First-principles data

crystal & symmetry & theory & volume [Å³/atom] \\
\hline
Ga₃AlP₂As₂ & P3m1 & optB88-vdW & 22.1 \\